First-principles data

crystal	symmetry	functional	cell volume per atom [Å³/atom]
CsRb₃TeHI	Imm2	r²SCAN	43.1